Simulation summary

According to r2SCAN+rVV10, Rh8Pd in No. 139 (remark: doubtful: it includes the strain energy of another functional's geometry) has a heat of formation of 0.03 eV/atom.
According to DFT (LDA), Na substituting for Ti in L12 TiAl3 in Pm-3m (1 in 8) has a density of electronic states g(E) within roughly 0.4 eV on either side of the Fermi level of 0.492 states/eV per atom.
At the r2SCAN+SOC level, a neutral Cl vacancy (site 2 of 3) in La4InCl5 in C2/m (30-atom cell) shows a density of electronic states g(E) within roughly 0.4 eV on either side of the Fermi level of 0.580 states/eV per atom.
According to DFT-HSE06, A15 V3Sn in Pm-3n has a density of electronic states g(E) within roughly 0.4 eV on either side of the Fermi level of 0.871 states/eV per atom.
At the DFT-r2SCAN level, a substitutional Sn impurity at the Hf site in orthorhombic-II HfO2 (substitution level 1/8) shows a lattice parameter a of 5.545 Å, a length of lattice vector b of 3.330 Å, a lattice parameter c of 6.472 Å, an average distance from the dopant site to its 9 nearest neighbors of 2.303 Å and a change in average atomic volume of 0.502 %.
According to DFT-r2SCAN, a substitutional P impurity at the In site in wolframite InNbO4 (substitution level 1/4) has a lattice parameter a of 4.751 Å, a length of lattice vector b of 5.990 Å, a lattice parameter c of 5.122 Å, an average distance from the dopant site to its 6 nearest neighbors of 2.219 Å and a change in average atomic volume of 0.402 %.
According to PET-OMat-S (machine-learned potential), MgNi3 in No. 115 has a c44 of 77.58 GPa and a polycrystalline Poisson's ratio ν (Hill average) of 0.293.
At the DFT-r2SCAN level, a substitutional Fe impurity at the Si site (9-fold site) in Pt2Si in No. 157 (substitution level 1/9) shows a density of electronic states g(E) within roughly 0.4 eV on either side of the Fermi level of 0.258 states/eV per atom, a degree of spin polarisation around E_F of -1.45 %, a M_tot per cell of 4.472 Bohr magnetons and a maximum spin magnetic moment on a single atom of 3.523 Bohr magnetons.
According to r2SCAN+SOC, the (110) surface of TiPt2Cu in P4/mmm (9.1 Å film) has a work function of 4.80 eV.
At the DFT-PBEsol level, CsRbAuCl in No. 160 shows a conduction-band effective mass of 0.43 m_0.
At the DFT (LDA) level, Ti3CoRu2Si3 in No. 38 (remark: doubtful: the average over energy may be far from the value at the Fermi level itself, and can even change the other way) shows a density of electronic states g(E) within roughly 0.4 eV on either side of the Fermi level of 0.665 states/eV per atom.
According to rVV10, O substituting for F (site 6 of 6) in ZnAs2F12 in P-1 (1 in 36) has a lattice parameter a of 4.893 Å, a length of lattice vector b of 5.280 Å, a lattice parameter c of 8.537 Å, an average distance from the dopant atom to the nearest neighboring atom of 1.788 Å and a change in average atomic volume of 0.105 %.
According to DFT-PBEsol, the (001) surface of MgCuP in P4/nmm (12.2 Å film) has an E_vac − E_VBM of 2.99 eV.
According to optB86b-vdW, a nanosheet of MgI2 in No. 156 (2-layer-thick film) has a conduction band minimum below the vacuum level of 2.93 eV.
At the DFT-r2SCAN level, a substitutional Al impurity at the Ge site (9-fold site) in Sc3Pd2Ge4 in No. 12 (substitution level 1/12) shows a lattice parameter a of 10.52 Å, a length of lattice vector b of 4.103 Å, a lattice parameter c of 7.952 Å, an average distance from the dopant site to its 9 nearest neighbors of 2.783 Å and a change in average atomic volume of 0.296 %.
According to DFT-PBEsol, Ag2ClI in No. 122 has a volume of 29.2 Å3/atom.
At the DFT-HSE06 level, the (11-20) facet of PtPdNi2 in No. 166 (8.0 Å thin film) shows a theoretical bandgap energy of 0.00 eV.
At the r2SCAN-L level, Nb3VO8 in C2/m (remark: doubtful: it includes the strain energy of another functional's geometry) shows an energy relative to the composition-weighted average of VO2 and NbO2 in their Cmcm forms of -59.19 meV atom⁻¹.
According to PET-OMat-S (machine-learned potential), Ru5Co2 in R-3m has a c44 of 117.5 GPa, a polycrystalline Poisson's ratio ν (Hill average) of 0.268, a longitudinal wave velocity of the polycrystalline aggregate of 6.204 km s⁻¹, a transverse acoustic velocity v_T in polycrystalline form of 3.494 km s⁻¹ and a Debye temperature from elastic constants of 490.4 K.
At the DFT-r2SCAN level, the (010) surface of R-Nb2O5 in C2/m (7.6 Å film) shows a surface energy γ of 0.75 J m-2.
At the DFT-r2SCAN level, Zr2TiN2 in C2/m shows a density of electronic states g(E) within roughly 0.4 eV on either side of the Fermi level of 0.412 states/eV per atom.
According to DFT-r2SCAN, a substitutional Zn impurity at the Li site in trigonal LiNbO3 (substitution level 1/8) has a lattice parameter a of 5.154 Å, a lattice parameter c of 13.90 Å, an average distance from the dopant site to its 6 nearest neighbors of 2.146 Å and a change in average atomic volume of 0.735 %.
According to DFT (LDA), a neutral H interstitial defect in Ti5C3P2 in No. 166 (40-atom supercell, referenced to the pure elements) (remark: doubtful: it includes the strain energy of another functional's geometry) has a formation energy of 0.23 eV.
According to MGGAC, CrPt5 in No. 123 has a density of electronic states g(E) within roughly 0.2 eV on either side of the Fermi level of 1.189 states/eV per atom, a degree of spin polarisation around E_F of 14.82 % and a maximum spin magnetic moment on a single atom of 3.077 Bohr magnetons.